Relaxed structures from a DFT study of the reaction N-H* + TiBr4 → N-TiBr3* + HBr (first ligand exchange) on β-Si3N4(0001) with 6.0 NH2 and 6.0 NH per nm²

They can include metastable forms, forms that only their symmetry keeps from distorting, and reference structures, such as a clean host or a free molecule. Many lattices were held, and may come from another functional. Learned potentials proposed many of the starting structures, and made any amorphous part.

A slab (4 Br, 45 H, 69 N, 45 Si and 1 Ti atoms), relaxed in r2SCAN+rVV10 with the first 60 atoms held:
164
Lattice="13.1581 0 0 -6.5791 11.3953 0 0 0 25" pbc="T T F"
H 10.907 0.976 6
H 6.859 1.361 6
H 1.971 1.461 6
H 4.328 4.775 6
H 0.28 5.159 6
H 8.55 5.26 6
H -2.251 8.573 6
H 6.859 8.958 6
H 1.971 9.058 6
H 4.546 1.866 6.36
H -0.657 2.727 6.36
H 9.268 3.005 6.359
H -2.033 5.664 6.36
H 5.922 6.525 6.36
H 2.69 6.803 6.359
H 4.546 9.463 6.36
H -0.657 10.323 6.36
H -3.89 10.602 6.359
N 8.772 0 7.197
Si 10.487 0.212 7.197
Si 7.731 1.378 7.197
Si 1.52 2.207 7.197
N -0.203 2.392 7.197
N 4.609 2.426 7.197
N 8.752 2.779 7.197
N 2.193 3.798 7.197
Si 3.908 4.011 7.197
Si 1.152 5.177 7.197
Si 8.099 6.006 7.197
N -1.97 6.225 7.197
N 6.376 6.19 7.197
N 2.173 6.577 7.197
N -4.386 7.597 7.197
Si -2.672 7.809 7.197
Si 7.731 8.975 7.197
Si 1.52 9.804 7.197
N -0.203 9.989 7.197
N 4.609 10.023 7.197
N -4.406 10.375 7.197
N 4.386 0 8.649
N 10.985 1.02 8.649
N 1.97 1.372 8.649
N 6.782 1.406 8.649
Si 5.059 1.591 8.649
Si -1.152 2.42 8.649
Si 9.251 3.586 8.649
N -2.193 3.798 8.649
N 4.406 4.818 8.649
N 0.203 5.205 8.649
N 8.549 5.171 8.649
Si -1.52 5.39 8.649
Si 5.427 6.218 8.649
Si 2.672 7.384 8.649
N 4.386 7.597 8.649
N -2.173 8.617 8.649
N 1.97 8.969 8.649
N 6.782 9.003 8.649
Si 5.059 9.188 8.649
Si -1.152 10.017 8.649
Si -3.908 11.183 8.649
N 8.771 -0.001 10.126
Si 10.492 0.206 10.103
Si 7.741 1.393 10.101
Si 1.504 2.207 10.102
N -0.22 2.391 10.094
N 4.618 2.411 10.094
N 8.761 2.794 10.093
N 2.19 3.798 10.126
Si 3.911 3.994 10.099
Si 1.156 5.187 10.102
Si 8.088 6.009 10.101
N -1.962 6.213 10.093
N 6.362 6.189 10.094
N 2.178 6.591 10.094
N -4.387 7.599 10.123
Si -2.666 7.798 10.102
Si 7.736 8.988 10.106
Si 1.507 9.807 10.096
N -0.218 9.982 10.1
N 4.608 10.008 10.101
N -4.399 10.391 10.095
Si 5.413 6.197 11.547
Si 2.676 7.397 11.545
N 10.971 1.018 11.554
N 1.957 1.38 11.554
N 6.804 1.419 11.554
Si 5.085 1.581 11.553
Si -1.166 2.411 11.556
Si 9.251 3.607 11.553
N -2.189 3.806 11.641
N 4.4 4.799 11.551
N 0.218 5.233 11.558
N 8.528 5.176 11.552
Si -1.504 5.392 11.556
N 4.388 7.589 11.632
N -2.169 8.595 11.557
N 1.96 8.977 11.559
N 6.796 9.013 11.566
Si 5.075 9.181 11.559
Si -1.163 9.994 11.564
Si -3.906 11.204 11.553
N -2.183 11.389 11.646
N -0.155 2.421 12.933
N 4.568 2.447 12.924
N 8.762 2.738 12.933
N 6.416 6.206 12.93
N -2.013 6.255 12.938
N 4.554 10.041 12.947
N -4.4 10.338 12.937
Si 10.491 0.233 13.029
Si 7.724 1.388 13.027
Si 1.541 2.212 13.02
Si 3.9 4.007 13.014
Si 1.139 5.16 13.023
Si 8.111 6.001 13.02
N 2.196 6.529 12.955
Si -2.692 7.819 13.021
Si 7.747 8.97 13.022
Si 1.53 9.853 12.988
N -0.157 9.989 12.963
N 8.761 7.588 13.145
N 8.778 0.014 13.174
N 2.193 3.807 13.165
H 4.183 1.819 13.63
H 9.501 2.711 13.635
H -0.497 3.09 13.626
H -2.412 5.62 13.631
H 3.011 6.372 13.559
H -3.634 10.274 13.612
H 5.964 6.693 13.698
H 5.109 9.724 13.749
H -0.51 10.65 13.658
H 1.884 7.895 14.135
H 3.143 8.905 14.211
N 10.943 1.098 14.438
N 6.732 1.336 14.415
N 2.119 1.403 14.425
N 4.334 4.892 14.419
N 0.146 5.105 14.427
N 8.661 5.191 14.433
N -2.312 8.73 14.423
N 2.125 8.885 14.392
N 6.808 9.09 14.464
H 1.876 0.436 14.576
H 11.913 1.346 14.569
H 6.069 2.076 14.589
H 8.357 4.244 14.613
H -0.519 5.856 14.56
H 5.303 5.03 14.66
H -1.356 8.934 14.673
H 6.775 9.977 14.949
H 6.763 8.337 15.134
H 3.765 4.773 15.245
H -2.853 8.505 15.248
H 10.507 0.797 15.302
H 7.126 0.959 15.266
H 2.109 1.938 15.283
H 0.647 4.923 15.288
H 8.703 5.741 15.28
Br 4.276 7.733 16.321
Ti 2.114 8.934 16.483
Br -0.018 10.092 16.518
Br 1.155 7.051 17.595
Br 3.178 10.752 17.61

A slab (4 Br, 45 H, 69 N, 45 Si and 1 Ti atoms), relaxed in r2SCAN+rVV10 with the first 60 atoms held:
164
Lattice="13.1581 0 0 -6.5791 11.3953 0 0 0 25" pbc="T T F"
H 10.907 0.976 6
H 6.859 1.361 6
H 1.971 1.461 6
H 4.328 4.775 6
H 0.28 5.159 6
H 8.55 5.26 6
H -2.251 8.573 6
H 6.859 8.958 6
H 1.971 9.058 6
H 4.546 1.866 6.36
H -0.657 2.727 6.36
H 9.268 3.005 6.359
H -2.033 5.664 6.36
H 5.922 6.525 6.36
H 2.69 6.803 6.359
H 4.546 9.463 6.36
H -0.657 10.323 6.36
H -3.89 10.602 6.359
N 8.772 0 7.197
Si 10.487 0.212 7.197
Si 7.731 1.378 7.197
Si 1.52 2.207 7.197
N -0.203 2.392 7.197
N 4.609 2.426 7.197
N 8.752 2.779 7.197
N 2.193 3.798 7.197
Si 3.908 4.011 7.197
Si 1.152 5.177 7.197
Si 8.099 6.006 7.197
N -1.97 6.225 7.197
N 6.376 6.19 7.197
N 2.173 6.577 7.197
N -4.386 7.597 7.197
Si -2.672 7.809 7.197
Si 7.731 8.975 7.197
Si 1.52 9.804 7.197
N -0.203 9.989 7.197
N 4.609 10.023 7.197
N -4.406 10.375 7.197
N 4.386 0 8.649
N 10.985 1.02 8.649
N 1.97 1.372 8.649
N 6.782 1.406 8.649
Si 5.059 1.591 8.649
Si -1.152 2.42 8.649
Si 9.251 3.586 8.649
N -2.193 3.798 8.649
N 4.406 4.818 8.649
N 0.203 5.205 8.649
N 8.549 5.171 8.649
Si -1.52 5.39 8.649
Si 5.427 6.218 8.649
Si 2.672 7.384 8.649
N 4.386 7.597 8.649
N -2.173 8.617 8.649
N 1.97 8.969 8.649
N 6.782 9.003 8.649
Si 5.059 9.188 8.649
Si -1.152 10.017 8.649
Si -3.908 11.183 8.649
Si 10.489 0.204 10.102
Si 7.74 1.39 10.103
Si 1.504 2.204 10.1
N -0.219 2.395 10.094
N 4.619 2.416 10.098
N 8.761 2.791 10.091
N 2.188 3.798 10.124
Si 3.91 3.996 10.097
Si 1.153 5.179 10.096
Si 8.09 6.008 10.101
N -1.963 6.216 10.09
N 6.36 6.187 10.094
N 2.186 6.583 10.103
N -4.384 7.597 10.12
Si -2.665 7.803 10.103
Si 7.742 8.986 10.103
Si 1.501 9.807 10.104
N -0.22 9.982 10.102
N 4.61 10.007 10.101
N -4.396 10.39 10.094
N 2.191 11.389 10.121
N 10.973 1.014 11.547
N 1.962 1.378 11.549
N 0.207 5.234 11.548
Si 2.699 7.431 11.511
N 6.803 1.422 11.552
Si 5.09 1.584 11.558
Si -1.171 2.407 11.552
Si 9.242 3.601 11.556
N -2.195 3.801 11.64
N 4.377 4.821 11.552
N 8.525 5.174 11.552
Si -1.526 5.39 11.552
Si 5.424 6.199 11.553
N 4.397 7.597 11.65
N -2.169 8.599 11.557
N 1.945 8.965 11.572
N 6.805 9.008 11.558
Si 5.094 9.197 11.562
Si -1.157 9.998 11.574
Si -3.9 11.2 11.553
N 4.398 -0.001 11.651
N -0.149 2.423 12.919
N 4.586 2.461 12.934
N 8.746 2.741 12.937
N 6.414 6.207 12.941
N -2.023 6.253 12.933
N 4.582 10.071 12.928
N -4.402 10.34 12.934
Si 10.48 0.243 13.03
Si 7.721 1.379 13.032
Si 1.542 2.195 13.017
Si 3.905 4.009 13.012
Si 1.08 5.079 13.015
Si 8.115 6.002 13.022
N 2.177 6.542 13.004
Si -2.692 7.826 13.025
Si 7.744 8.973 13.027
Si 1.539 9.836 13.043
N -0.152 9.991 12.963
N 8.775 0.017 13.131
N 2.194 3.8 13.14
N 8.76 7.59 13.145
H 3.032 6.268 13.547
H 9.483 2.719 13.643
H -2.443 5.621 13.618
H 6.038 6.845 13.641
H 1.76 7.271 13.628
H -3.648 10.29 13.622
H 4.235 1.832 13.657
H -0.533 3.003 13.664
H -0.526 10.612 13.682
H 4.831 9.599 13.792
H 3.06 8.706 14.297
N 10.922 1.123 14.43
N 6.749 1.31 14.43
N 2.11 1.405 14.429
N 4.248 4.98 14.381
N 0.128 5.114 14.42
N 8.681 5.192 14.428
N -2.309 8.723 14.427
N 2.063 8.916 14.428
H -0.569 5.842 14.507
N 6.802 8.982 14.458
H 1.848 0.445 14.595
H 11.903 1.289 14.605
H 8.365 4.253 14.62
H 5.189 5.269 14.598
H 6.13 2.067 14.672
H -1.355 8.919 14.699
H 6.437 9.834 14.858
H 7.114 0.837 15.249
H 3.708 4.842 15.225
H 7.011 8.327 15.197
H -2.859 8.509 15.249
H 10.454 0.814 15.279
H 2.1 1.948 15.282
H 0.631 5.017 15.295
H 8.733 5.748 15.272
Ti 2.041 8.887 16.339
Br 4.292 7.744 16.387
Br -0.115 10.019 16.609
Br 1.079 6.848 17.271
Br 3.122 10.836 17.328

A slab (4 Br, 45 H, 69 N, 45 Si and 1 Ti atoms), relaxed in r2SCAN+rVV10 with the first 60 atoms held:
164
Lattice="13.1581 0 0 -6.5791 11.3953 0 0 0 25" pbc="T T F"
H 10.907 0.976 6
H 6.859 1.361 6
H 1.971 1.461 6
H 4.328 4.775 6
H 0.28 5.159 6
H 8.55 5.26 6
H -2.251 8.573 6
H 6.859 8.958 6
H 1.971 9.058 6
H 4.546 1.866 6.36
H -0.657 2.727 6.36
H 9.268 3.005 6.359
H -2.033 5.664 6.36
H 5.922 6.525 6.36
H 2.69 6.803 6.359
H 4.546 9.463 6.36
H -0.657 10.323 6.36
H -3.89 10.602 6.359
N 8.772 0 7.197
Si 10.487 0.212 7.197
Si 7.731 1.378 7.197
Si 1.52 2.207 7.197
N -0.203 2.392 7.197
N 4.609 2.426 7.197
N 8.752 2.779 7.197
N 2.193 3.798 7.197
Si 3.908 4.011 7.197
Si 1.152 5.177 7.197
Si 8.099 6.006 7.197
N -1.97 6.225 7.197
N 6.376 6.19 7.197
N 2.173 6.577 7.197
N -4.386 7.597 7.197
Si -2.672 7.809 7.197
Si 7.731 8.975 7.197
Si 1.52 9.804 7.197
N -0.203 9.989 7.197
N 4.609 10.023 7.197
N -4.406 10.375 7.197
N 4.386 0 8.649
N 10.985 1.02 8.649
N 1.97 1.372 8.649
N 6.782 1.406 8.649
Si 5.059 1.591 8.649
Si -1.152 2.42 8.649
Si 9.251 3.586 8.649
N -2.193 3.798 8.649
N 4.406 4.818 8.649
N 0.203 5.205 8.649
N 8.549 5.171 8.649
Si -1.52 5.39 8.649
Si 5.427 6.218 8.649
Si 2.672 7.384 8.649
N 4.386 7.597 8.649
N -2.173 8.617 8.649
N 1.97 8.969 8.649
N 6.782 9.003 8.649
Si 5.059 9.188 8.649
Si -1.152 10.017 8.649
Si -3.908 11.183 8.649
Si 10.489 0.206 10.104
Si 7.738 1.389 10.103
Si 1.504 2.205 10.102
N -0.219 2.395 10.096
N 4.618 2.416 10.097
N 8.761 2.789 10.092
N 2.188 3.799 10.123
Si 3.909 3.996 10.097
Si 1.152 5.179 10.098
Si 8.091 6.007 10.101
N -1.964 6.214 10.09
N 6.362 6.187 10.091
N 2.187 6.582 10.102
N -4.383 7.598 10.12
Si -2.664 7.802 10.101
Si 7.743 8.987 10.101
Si 1.501 9.808 10.103
N -0.219 9.984 10.102
N 4.609 10.007 10.102
N -4.396 10.392 10.095
N 2.191 11.39 10.12
N 6.798 1.42 11.55
N 4.379 4.822 11.548
N 8.529 5.171 11.549
Si 5.426 6.199 11.55
Si 2.7 7.427 11.51
N 10.974 1.015 11.55
N 1.964 1.384 11.552
Si 5.086 1.588 11.56
Si -1.169 2.407 11.557
Si 9.241 3.597 11.56
N 10.962 3.8 11.645
N 0.206 5.234 11.551
Si -1.527 5.39 11.554
N 4.398 7.596 11.648
N -2.167 8.603 11.551
N 1.947 8.962 11.569
N 6.804 9.007 11.553
Si 5.094 9.196 11.56
Si -1.156 10.001 11.575
Si -3.903 11.204 11.556
N 4.397 0.001 11.655
N -0.148 2.421 12.925
N 4.583 2.468 12.937
N 8.738 2.736 12.942
N 6.421 6.209 12.933
N -2.025 6.261 12.932
N 4.588 10.07 12.931
N -4.412 10.345 12.936
Si 10.483 0.241 13.033
Si 7.714 1.369 13.029
Si 1.544 2.203 13.022
Si 3.907 4.021 13.014
Si 1.075 5.087 13.024
Si 8.119 6.002 13.017
N 2.181 6.544 13.005
Si -2.694 7.834 13.016
Si 7.744 8.969 13.016
Si 1.542 9.833 13.034
N -0.151 9.987 12.967
N 8.777 0.012 13.12
N 2.196 3.811 13.141
N 8.763 7.591 13.136
H 3.039 6.263 13.542
H 9.475 2.711 13.648
H -2.45 5.63 13.617
H 6.057 6.863 13.624
H 1.777 7.273 13.637
H -3.658 10.291 13.624
H 4.21 1.84 13.651
H -0.536 2.992 13.675
H -0.503 10.653 13.66
H 4.851 9.611 13.798
H 3.09 8.789 14.313
N 10.909 1.104 14.448
N 6.721 1.253 14.416
N 2.122 1.424 14.437
N 4.27 5.012 14.366
N 0.115 5.127 14.422
N 8.683 5.194 14.424
N -2.322 8.766 14.402
N 2.074 8.917 14.429
N 6.79 8.935 14.445
H -0.592 5.849 14.481
H 1.853 0.469 14.62
H 6.093 2.009 14.641
H 8.366 4.253 14.614
H 5.228 5.258 14.568
H 11.884 1.26 14.655
H -1.36 8.94 14.654
H 6.422 9.783 14.852
H 7.174 0.885 15.249
H 3.727 4.907 15.215
H 7.106 8.333 15.193
H -2.841 8.515 15.235
H 10.399 0.817 15.281
H 2.122 1.982 15.281
H 0.634 5.082 15.295
H 8.725 5.747 15.27
Ti 2.063 8.866 16.324
Br 4.491 8.92 16.767
Br 2.22 6.419 16.865
Br -0.263 8.757 16.985
Br 2.054 11.256 16.992

A slab (4 Br, 45 H, 69 N, 45 Si and 1 Ti atoms), relaxed in r2SCAN+rVV10 with the first 60 atoms held:
164
Lattice="13.1581 0 0 -6.5791 11.3953 0 0 0 25" pbc="T T F"
H 10.907 0.976 6
H 6.859 1.361 6
H 1.971 1.461 6
H 4.328 4.775 6
H 0.28 5.159 6
H 8.55 5.26 6
H -2.251 8.573 6
H 6.859 8.958 6
H 1.971 9.058 6
H 4.546 1.866 6.36
H -0.657 2.727 6.36
H 9.268 3.005 6.359
H -2.033 5.664 6.36
H 5.922 6.525 6.36
H 2.69 6.803 6.359
H 4.546 9.463 6.36
H -0.657 10.323 6.36
H -3.89 10.602 6.359
N 8.772 0 7.197
Si 10.487 0.212 7.197
Si 7.731 1.378 7.197
Si 1.52 2.207 7.197
N -0.203 2.392 7.197
N 4.609 2.426 7.197
N 8.752 2.779 7.197
N 2.193 3.798 7.197
Si 3.908 4.011 7.197
Si 1.152 5.177 7.197
Si 8.099 6.006 7.197
N -1.97 6.225 7.197
N 6.376 6.19 7.197
N 2.173 6.577 7.197
N -4.386 7.597 7.197
Si -2.672 7.809 7.197
Si 7.731 8.975 7.197
Si 1.52 9.804 7.197
N -0.203 9.989 7.197
N 4.609 10.023 7.197
N -4.406 10.375 7.197
N 4.386 0 8.649
N 10.985 1.02 8.649
N 1.97 1.372 8.649
N 6.782 1.406 8.649
Si 5.059 1.591 8.649
Si -1.152 2.42 8.649
Si 9.251 3.586 8.649
N -2.193 3.798 8.649
N 4.406 4.818 8.649
N 0.203 5.205 8.649
N 8.549 5.171 8.649
Si -1.52 5.39 8.649
Si 5.427 6.218 8.649
Si 2.672 7.384 8.649
N 4.386 7.597 8.649
N -2.173 8.617 8.649
N 1.97 8.969 8.649
N 6.782 9.003 8.649
Si 5.059 9.188 8.649
Si -1.152 10.017 8.649
Si -3.908 11.183 8.649
Si 10.491 0.207 10.103
Si 7.741 1.396 10.102
Si 1.505 2.201 10.101
N -0.217 2.394 10.093
N 4.622 2.416 10.099
N 8.764 2.793 10.095
N 2.19 3.794 10.12
Si 3.909 3.995 10.095
Si 1.15 5.172 10.098
Si 8.095 6.009 10.106
N -1.959 6.216 10.096
N 6.363 6.189 10.088
N 2.182 6.58 10.1
N -4.384 7.6 10.112
Si -2.665 7.804 10.104
Si 7.742 8.986 10.104
Si 1.501 9.812 10.094
N -0.217 9.987 10.098
N 4.606 10.005 10.102
N -4.398 10.391 10.096
N 2.193 11.393 10.125
N 10.98 1.016 11.547
N 1.967 1.374 11.549
N 4.376 4.826 11.545
Si 5.431 6.201 11.546
Si 2.7 7.424 11.503
N -2.17 8.611 11.547
N 6.803 1.419 11.554
Si 5.088 1.586 11.561
Si -1.167 2.414 11.552
Si 9.244 3.616 11.56
N -2.191 3.805 11.646
N 0.21 5.218 11.551
N 8.534 5.183 11.554
Si -1.524 5.398 11.569
N 4.393 7.593 11.647
N 1.953 8.965 11.561
N 6.8 9.006 11.559
Si 5.091 9.192 11.56
Si -1.159 10.001 11.566
Si -3.905 11.191 11.564
N 4.396 0.002 11.658
N -0.143 2.414 12.921
N 4.597 2.467 12.944
N 8.745 2.744 12.933
N 6.423 6.203 12.921
N -1.975 6.288 12.943
N 4.576 10.061 12.937
N -4.416 10.336 12.949
Si 10.499 0.248 13.029
Si 7.73 1.386 13.024
Si 1.549 2.194 13.013
Si 3.912 4.018 13.005
Si 1.07 5.067 13.026
N 2.161 6.542 12.999
Si -2.68 7.843 13.031
Si 7.746 8.949 13.023
Si 1.552 9.854 13.003
N -0.136 10.016 12.951
N 8.792 0.024 13.141
N 2.205 3.799 13.129
Si 8.125 5.995 13.054
N 8.777 7.586 13.118
H 4.196 1.839 13.644
H 3.01 6.278 13.553
H 1.716 7.254 13.606
H -3.645 10.234 13.623
H -0.483 10.699 13.63
H 9.442 2.789 13.673
H -0.521 3.015 13.653
H 6.037 6.794 13.653
H -2.165 5.724 13.772
H 4.968 9.654 13.783
H 3.097 8.792 14.289
N 10.946 1.114 14.434
N 6.747 1.279 14.427
N 2.132 1.411 14.424
N 4.267 5.005 14.377
N -2.312 8.819 14.392
N 2.082 8.937 14.414
N 0.183 5.043 14.456
N 8.499 5.235 14.512
N 6.767 8.927 14.464
H -1.33 9.033 14.497
H 1.916 0.436 14.577
H 11.92 1.31 14.612
H 6.107 2.03 14.637
H 5.237 5.2 14.591
H 8.246 4.279 14.698
H -0.526 5.682 14.823
H 6.593 9.828 14.897
H 0.643 4.607 15.244
H 3.752 4.785 15.221
H 9.19 5.593 15.178
H -2.592 8.326 15.247
H 7.154 8.316 15.178
H 7.197 0.933 15.265
H 10.462 0.856 15.284
H 2.122 1.942 15.284
Ti 1.89 8.891 16.268
Br -2.109 6.24 16.524
Br -0.103 9.908 16.884
Br 2.066 6.674 17.001
Br 3.748 10.068 17.11

A slab (4 Br, 45 H, 69 N, 45 Si and 1 Ti atoms), relaxed in r2SCAN+rVV10 with the first 60 atoms held:
164
Lattice="13.1581 0 0 -6.5791 11.3953 0 0 0 25" pbc="T T F"
H 10.907 0.976 6
H 6.859 1.361 6
H 1.971 1.461 6
H 4.328 4.775 6
H 0.28 5.159 6
H 8.55 5.26 6
H -2.251 8.573 6
H 6.859 8.958 6
H 1.971 9.058 6
H 4.546 1.866 6.36
H -0.657 2.727 6.36
H 9.269 3.005 6.359
H -2.033 5.664 6.36
H 5.922 6.525 6.36
H 2.689 6.803 6.359
H 4.546 9.463 6.36
H -0.657 10.323 6.36
H -3.89 10.602 6.359
N 8.772 0 7.197
Si 10.487 0.212 7.197
Si 7.731 1.379 7.197
Si 1.52 2.207 7.197
N -0.203 2.392 7.197
N 4.609 2.426 7.197
N 8.752 2.779 7.197
N 2.193 3.798 7.197
Si 3.908 4.011 7.197
Si 1.152 5.177 7.197
Si 8.099 6.006 7.197
N -1.97 6.225 7.197
N 6.376 6.191 7.197
N 2.173 6.577 7.197
N -4.386 7.597 7.197
Si -2.672 7.809 7.197
Si 7.731 8.975 7.197
Si 1.52 9.804 7.197
N -0.203 9.989 7.197
N 4.609 10.023 7.197
N -4.406 10.375 7.197
N 4.386 0 8.649
N 10.985 1.02 8.649
N 1.97 1.372 8.649
N 6.783 1.406 8.649
Si 5.059 1.591 8.649
Si -1.152 2.42 8.649
Si 9.251 3.586 8.649
N -2.193 3.799 8.649
N 4.406 4.818 8.649
N 0.203 5.205 8.649
N 8.549 5.171 8.649
Si -1.52 5.389 8.649
Si 5.427 6.218 8.649
Si 2.672 7.384 8.649
N 4.386 7.597 8.649
N -2.173 8.617 8.649
N 1.97 8.969 8.649
N 6.782 9.003 8.649
Si 5.059 9.188 8.649
Si -1.152 10.017 8.649
Si -3.908 11.183 8.649
Si 10.488 0.198 10.084
Si 7.734 1.386 10.102
Si 1.51 2.207 10.102
N -0.218 2.391 10.093
N 4.614 2.411 10.09
N 8.769 2.782 10.098
N 2.193 3.797 10.123
Si 3.914 3.996 10.1
Si 1.163 5.189 10.102
Si 8.085 6.006 10.104
N -1.962 6.217 10.093
N 6.359 6.187 10.096
N 2.181 6.596 10.099
N 8.768 7.596 10.122
Si -2.671 7.801 10.1
Si 7.737 8.987 10.103
Si 1.501 9.799 10.107
N -0.221 9.986 10.098
N 4.619 10.012 10.101
N -4.404 10.39 10.093
N 2.194 11.39 10.131
N 10.977 1.022 11.538
N 6.789 1.4 11.546
Si 5.071 1.578 11.549
Si -1.161 2.428 11.545
N -2.179 8.601 11.55
N 1.931 1.371 11.559
Si 9.255 3.604 11.551
N -2.183 3.813 11.635
N 4.401 4.8 11.55
N 0.222 5.219 11.556
N 8.542 5.178 11.558
Si -1.497 5.402 11.553
Si 5.412 6.198 11.558
Si 2.67 7.405 11.56
N 1.947 8.977 11.573
N 6.795 9.017 11.558
Si 5.083 9.184 11.562
Si -1.176 10.003 11.557
Si -3.924 11.195 11.561
N -2.205 11.391 11.639
N 4.388 7.601 11.657
Si 10.405 0.205 12.929
N 4.552 2.447 12.916
N 8.77 2.716 12.929
N 6.418 6.198 12.937
N -1.995 6.274 12.933
N -0.18 10.009 12.943
N 4.568 10.079 12.944
N -4.425 10.326 12.943
Si 7.69 1.39 13.033
Si 1.538 2.204 13.028
N -0.182 2.424 12.964
Si 3.892 4.014 13.018
Si 1.146 5.167 13.024
Si 8.112 6.016 13.017
N 2.192 6.526 12.955
Si -2.681 7.838 13.026
Si 7.719 8.954 13.031
Si 1.503 9.81 13.04
N -4.382 7.593 13.146
N 8.739 0.01 13.175
N 2.181 3.796 13.157
H 4.18 1.818 13.627
H -0.443 3.216 13.565
H 2.99 6.398 13.588
H 6.086 6.886 13.616
H -3.669 10.289 13.631
H -2.177 5.652 13.713
H 4.258 9.466 13.698
H -0.568 10.6 13.677
H 8.862 3.309 13.754
H 11.976 1.434 14.191
H 1.879 7.91 14.204
N 11.016 1.091 14.407
N 2.087 1.385 14.431
N 6.732 1.389 14.431
N 4.321 4.89 14.411
N 0.147 5.084 14.432
N -2.29 8.744 14.43
N 6.739 8.817 14.428
N 1.975 8.918 14.448
N 8.56 5.147 14.461
H 1.808 0.43 14.6
H 10.434 1.906 14.602
H 6.028 2.089 14.596
H 5.249 5.236 14.583
H -0.349 5.932 14.684
H -1.322 8.835 14.713
H 6.067 9.508 14.729
H 7.81 4.624 14.902
H 10.999 0.452 15.232
H 3.747 4.881 15.24
H 9.016 5.705 15.171
H 7.167 8.387 15.237
H -2.842 8.512 15.247
H 7.082 0.953 15.277
H 2.124 1.927 15.284
H 0.681 4.803 15.25
Ti 2.093 8.944 16.295
Br 4.383 10.111 16.627
Br 3.298 6.908 16.92
Br -0.017 7.779 16.861
Br 1.147 11.007 17.189

A slab (4 Br, 45 H, 69 N, 45 Si and 1 Ti atoms), relaxed in r2SCAN+rVV10 with the first 60 atoms held:
164
Lattice="13.1581 0 0 -6.5791 11.3953 0 0 0 25" pbc="T T F"
H 10.907 0.976 6
H 6.859 1.361 6
H 1.971 1.461 6
H 4.328 4.775 6
H 0.28 5.159 6
H 8.55 5.26 6
H -2.251 8.573 6
H 6.859 8.958 6
H 1.971 9.058 6
H 4.546 1.866 6.36
H -0.657 2.727 6.36
H 9.269 3.005 6.359
H -2.033 5.664 6.36
H 5.922 6.525 6.36
H 2.689 6.803 6.359
H 4.546 9.463 6.36
H -0.657 10.323 6.36
H -3.89 10.602 6.359
N 8.772 0 7.197
Si 10.487 0.212 7.197
Si 7.731 1.379 7.197
Si 1.52 2.207 7.197
N -0.203 2.392 7.197
N 4.609 2.426 7.197
N 8.752 2.779 7.197
N 2.193 3.798 7.197
Si 3.908 4.011 7.197
Si 1.152 5.177 7.197
Si 8.099 6.006 7.197
N -1.97 6.225 7.197
N 6.376 6.191 7.197
N 2.173 6.577 7.197
N -4.386 7.597 7.197
Si -2.672 7.809 7.197
Si 7.731 8.975 7.197
Si 1.52 9.804 7.197
N -0.203 9.989 7.197
N 4.609 10.023 7.197
N -4.406 10.375 7.197
N 4.386 0 8.649
N 10.985 1.02 8.649
N 1.97 1.372 8.649
N 6.783 1.406 8.649
Si 5.059 1.591 8.649
Si -1.152 2.42 8.649
Si 9.251 3.586 8.649
N -2.193 3.799 8.649
N 4.406 4.818 8.649
N 0.203 5.205 8.649
N 8.549 5.171 8.649
Si -1.52 5.389 8.649
Si 5.427 6.218 8.649
Si 2.672 7.384 8.649
N 4.386 7.597 8.649
N -2.173 8.617 8.649
N 1.97 8.969 8.649
N 6.782 9.003 8.649
Si 5.059 9.188 8.649
Si -1.152 10.017 8.649
Si -3.908 11.183 8.649
Si 10.488 0.195 10.082
Si 7.733 1.386 10.105
Si 1.51 2.208 10.101
N -0.217 2.389 10.092
N 4.618 2.412 10.092
N 8.769 2.783 10.097
N 2.194 3.798 10.122
Si 3.916 3.997 10.102
Si 1.164 5.189 10.098
Si 8.084 6.006 10.105
N -1.964 6.217 10.09
N 6.357 6.188 10.098
N 2.182 6.594 10.097
N 8.767 7.597 10.125
Si -2.671 7.801 10.103
Si 7.736 8.989 10.105
Si 1.499 9.799 10.106
N -0.222 9.987 10.098
N 4.619 10.01 10.102
N -4.403 10.39 10.091
N 2.193 11.39 10.131
N 10.981 1.012 11.539
Si -1.16 2.423 11.544
Si 9.255 3.606 11.549
N 0.22 5.22 11.548
Si -1.498 5.397 11.546
N 4.376 0.002 11.634
N 1.934 1.371 11.556
N 6.794 1.404 11.554
Si 5.077 1.582 11.553
N -2.183 3.809 11.63
N 4.401 4.799 11.557
N 8.536 5.177 11.562
Si 5.41 6.198 11.56
Si 2.667 7.404 11.558
N -2.177 8.598 11.555
N 1.94 8.975 11.57
N 6.797 9.024 11.563
Si 5.085 9.182 11.565
Si -1.18 10.006 11.556
Si -3.919 11.198 11.555
N 4.386 7.601 11.657
Si 10.401 0.196 12.925
N 4.56 2.449 12.925
N 8.78 2.714 12.925
N 6.413 6.204 12.943
N -2.008 6.261 12.925
N -0.189 10.017 12.941
N -4.41 10.327 12.935
Si 7.697 1.392 13.046
Si 1.537 2.199 13.026
N -0.18 2.417 12.96
Si 3.891 4.013 13.026
Si 1.142 5.158 13.013
Si 8.107 6.018 13.022
N 2.193 6.517 12.951
Si -2.678 7.831 13.033
Si 7.73 8.962 13.035
Si 1.49 9.807 13.036
N 4.558 10.065 12.955
N 8.736 0.004 13.174
N 2.18 3.791 13.154
N -4.382 7.594 13.157
H 4.187 1.818 13.634
H -0.439 3.209 13.563
H 2.997 6.38 13.577
H 6.069 6.881 13.628
H -3.664 10.306 13.632
H -2.252 5.627 13.679
H 4.199 9.432 13.672
H -0.589 10.559 13.704
H 8.878 3.297 13.756
H 11.995 1.397 14.203
H 1.923 7.891 14.165
N 11.014 1.104 14.389
N 2.084 1.38 14.431
N 4.294 4.892 14.428
N 0.119 5.059 14.4
N -2.274 8.702 14.45
N 1.955 8.899 14.426
N 6.772 8.877 14.441
N 6.803 1.454 14.477
H 10.462 1.956 14.505
N 8.564 5.149 14.462
H 1.798 0.428 14.606
H 6.041 2.093 14.628
H 5.209 5.265 14.616
H -0.428 5.886 14.604
H -1.321 8.875 14.742
H 6.035 9.515 14.689
H 7.837 4.579 14.882
H 0.646 4.837 15.239
H 3.709 4.882 15.249
H 8.971 5.724 15.189
H 7.112 8.379 15.25
H 10.895 0.541 15.253
H 6.998 0.849 15.266
H 2.125 1.926 15.281
H -2.855 8.534 15.26
Ti 2.081 8.954 16.267
Br 4.249 7.73 16.441
Br -0.006 10.241 16.735
Br 3.32 10.985 17.047
Br 0.964 6.965 17.136
